Simulation summary

| Formula | Symmetry | System | Method | Remark | Result |
|---|---|---|---|---|---|
| NiAl | Pm-3m, #221 | randomly distributed substitutional Re on Ni sites, 2.8 per 100 lattice sites, or 6% of the Ni sites | GGA-PBEsol | - | density 6.49 g/cm³; volume change from the perfect crystal with as many sites (uncertain by 0.5 points or more) 1.8 % |
| a single Co adatom at an A step (with a square microfacet) of Zr(0001) | - | - | transition-state theory on r2SCAN+rVV10 with PBEsol's prefactor | this method missed its lab check on barriers; functionals disagree on its spin; the slab's magnetism may be an artefact; the prefactor is assumed, and may be tenfold off | rate per path of descending the step by a hop (25 °C) 4.1e+08 s⁻¹; rate per path of descending the step by a hop (100 °C) 2.5e+09 s⁻¹; rate per path of descending the step by a hop (250 °C) 2e+10 s⁻¹; rate per path of descending the step by a hop (400 °C) 6.2e+10 s⁻¹ |
| monoclinic HfO2 | P21/c, #14 | Nb-vacancy pair (Nb_Hf–Va_O), in its lowest form at each charge | HSE | not checked against measurements | transition level above valence band (0/-1) 4.61 eV; pressure coefficient of the transition level's height above the valence band (0/-1) 18 meV/GPa; pressure coefficient of the transition level's depth below the conduction band (0/-1) -18 meV/GPa |
| gaseous BMe(dmae) | - | name: (2-dimethylaminoethoxo)(methyl)boron | ωB97M-V//ωB97X-D3(BJ) | not checked against measurements; the ion is at best metastable | adiabatic electron affinity (the anion is rearranged) -0.15 eV |
| S/Mo(211) with 16.5 S atoms nm⁻² adsorbed on the originally clean surface | - | 0.97 nm² cell | RPBE//r2SCAN+rVV10 | a rebuilt layer, which a real surface needn't reach; r2SCAN+rVV10 missed its lab check on level shifts; r2SCAN+rVV10's magnetism here may be an artefact | work function 5.03 eV; change in work function from the unmodified surface 1.10 eV |
| non-crystalline HfO2 layer over a non-crystalline InGa3Zn2O8 underlayer | - | O atom (bonded to 3 Ga at 1.86 to 1.87 Å; 2.9 Å from the defect's centre; 3.3 Å into the amorphous InGa3Zn2O8 from the interface) at an O vacancy with added F (charge +1; 1.1 Å into the amorphous InGa3Zn2O8 from the interface) in a stack | HSE | one small model of the interface; includes a wider rearrangement of the stack | intrinsic-atomic-orbital (IAO) charge of O (ground state) -0.77 e |
| Cl substituting for Si at the coincidence interface of C54 TiSi2(001) with N-terminated wurtzite AlN(000-1) | - | most stable site, one solute atom per 0.79 nm², matched at 4:9 surface cells, rotated by 0.1°, AlN strained by 2.5% and 1.9%, with a the shortest axis and c the longest | r²SCAN | an idealized interface, with no sites tried inside the AlN | shortest Cl-Ti distance from the solute 2.39 Å; shortest Cl-N distance from the solute 2.77 Å; shortest Cl-Si distance from the solute 2.87 Å; shortest Cl-Al distance from the solute 3.01 Å; Bader charge of the Cl solute -0.77 e; Voronoi volume of the Cl solute 20.0 Å³ |
| protonolysis channel of the gas-phase Al(CH3)2Cl + CH3CH(CH3)OH reaction leading to Al(CH3CH(CH3)O)(CH3)Cl + CH4 | - | - | CCSD(T)//ωB97X-D3(BJ) | - | reaction enthalpy at 298 K -142.6 kJ/mol |